Computed values

monoclinic Al₇Ag₂CaSr₂ (C2/m), Cd substitutional on Al (Cd(Al)) (6-fold site), 1 in 21 / HSE / DOS near EF (about ±0.4 eV): 0.348 states/eV per atom
rhombohedral Sn₂Pd₃Mg₂ (R3m), neutral missing Sn atom (v(Sn)) (11-fold site), 28-atom cell / DFT-LDA / DOS near EF (about ±0.4 eV): 0.339 states/eV per atom
tetragonal Pt₂Si (I4/mmm), Co substitutional on Pt (Co(Pt)), 1 in 16 / rev-vdW-DF2 (remark: doubtful: the cell's symmetry or starting geometry may have kept it from a lower structure) / DOS near EF (about ±0.4 eV): 0.422 states/eV per atom
tetragonal AgIrBa₂N (P4/mmm), neutral missing Ir atom (v(Ir)), 30-atom cell / r2SCAN+SOC / DOS near EF (about ±0.4 eV): 0.448 states/eV per atom